Within r2SCAN meta-GGA, Pb3Nb4O13 in R3m is found to have a mass per unit volume of 6.66 g/cm3, a formation energy ΔEcp relative to the most competing phases of 9 meV/atom and a cohesive energy of the solid of 6.03 eV atom⁻¹.

Within RPBE, the UIr2 (100) surface in Fd-3m, No. 227 is found to have a ΔE_H (RPBE) of -0.58 eV, a ΔE_S (RPBE) of -2.026 eV and a RPBE adsorption energy of H relative to that of S of 1.44 eV.

Within r2SCAN meta-GGA, the Sb8Se3 (01-15) surface in R-3m, No. 166 is found to have a work function of 4.34 eV.

Within r²SCAN+rVV10, the Mg4ZnSe5 (130) surface in Cmc2_1, No. 36 is found to have a surface energy σ of 0.58 J m-2.

Within DD-r²SCANH with spin-orbit coupling, Sr3W2O9 in C2/c is found to have a DD-r2SCANH minimum direct gap minus fundamental gap of 0.00 eV.

Ba7SrTi8O24 in I4mm, No. 107 was studied in r²SCAN+rVV10, where its cell volume per atom equals 12.7 A^3/atom.

Within r²SCAN+U, Ca2FeTaO6 in P21/c is found to have an incompressibility of 177 GPa.

Within r2SCAN meta-GGA, Nb4AlC3 in P6_3/mmc, No. 194 (face: (0 0 1), rich: C) is found to have a surface energy of the most stable (001) termination in the C-rich limit of 2.20 J m-2 and a work function of the energetically preferred (001) termination in the carbon-rich limit of 4.27 eV.

the orthorhombic GdMnO3 (100) surface was studied in r2SCAN meta-GGA (remark: on (100), O next to Gd and Mn, H to O), where its dissociative adsorption energy of H2O (adjacent fragments) with the functional used in this run equals -1.54 eV.

Within r2SCAN meta-GGA, the InAsS (100) surface in P2_1/m, No. 11 (remark: on (100), next to As and In) is found to have a dissociative adsorption barrier of gas-phase H2 (r2SCAN) of 1.585 eV, a r2SCAN energy of H2 fragments coadsorbed on neighboring sites of 1.27 eV and a DFT-r2SCAN transition-state energy for bond cleavage in H2 of 1.58 eV.

Ni16SnSi15O48 in P1, No. 1 was studied in r²SCAN+U, without spin-orbit coupling, over all directions (remark: or more), where its me* equals 50.00 mₑ.

2H-TaS2 (spin-unpolarized) was studied in r²SCAN+rVV10, where its calculated bandgap energy equals 0.00 eV.